| Compound | Symmetry | Theory | Result |
|---|---|---|---|
| SnGeO<sub>4</sub> | #109 | DFT (r2SCAN) | electron effective mass 0.24 electron masses |
| CrRh<sub>6</sub>In<sub>5</sub> | #65 | DFT (r2SCAN) | states at the Fermi level 0.39 per eV per atom |
| Sr3Pr2UP6 | C2/m | r²SCAN+rVV10 | mean Bader basin volume (Sr) 19.5 Å³; mean Bader basin volume (Pr) 20.8 Å³; mean Bader basin volume (U) 19.6 Å³; mean Bader basin volume (P) 33.2 Å³ |
| Sc<sub>2</sub>ZnAs | #38 | DFT (r2SCAN) | bulk modulus 92 GPa |
| Sr<sub>4</sub>La<sub>2</sub>Bi<sub>3</sub>O<sub>2</sub> | #139 | r²SCAN+rVV10 | mean Bader charge (Sr) 1.39 e; mean Bader charge (La) 1.60 e; mean Bader charge (Bi) -1.93 e; mean Bader charge (O) -1.48 e |
| CuZnP<sub>2</sub>O<sub>7</sub> | #5 | DFT (r2SCAN) | gap slope with pressure -20.2 meV/GPa; computed gap slope with log volume 2.20 eV; computed least direct gap slope with log volume 2.44 eV; log moment slope with log volume 0.10; hydrostatic bulk modulus 109 GPa |
| BaAgTeCl | P4/nmm | r²SCAN+rVV10 | mean Bader basin volume (Ag) 22.3 Å³; mean Bader basin volume (Ba) 26.2 Å³; mean Bader basin volume (Te) 38.1 Å³; mean Bader basin volume (Cl) 27.7 Å³ |
| MgCd<sub>2</sub>Te<sub>3</sub> | #9 | r²SCAN+rVV10 | elastic constant (C44) 11.6 GPa; elastic constant (C55) 11.6 GPa; elastic constant (C66) 15.3 GPa; elastic constant (C15) 5.2 GPa; elastic constant (C25) -5.3 GPa; elastic constant (C35) -0.1 GPa |
| Ag3CuSe3 | C2/m | DFT (r2SCAN) | formation energy -0.07 eV per atom |
| CaNiGeSi | Cmcm | DFT (r2SCAN) | mean Bader basin volume (Ca) 13.0 Å³; mean Bader basin volume (Ni) 15.8 Å³; mean Bader basin volume (Ge) 24.5 Å³; mean Bader basin volume (Si) 15.7 Å³ |
| Pd4Ag3Te | I4/mmm | DFT (r2SCAN) | field gradient Vzz (Pd) 3.48 ×10²¹ V/m²; field gradient's asymmetry (Pd) 0.37; quadrupole coupling size (Pd) 55.5 MHz; highest NQR line (Pd) 16.2 MHz; field gradient Vzz (Te) 2.79 ×10²¹ V/m²; field gradient's asymmetry (Te) 0.00 |
| NaIBr3 | P-1 | r²SCAN+rVV10 | electron effective mass 2.10 electron masses |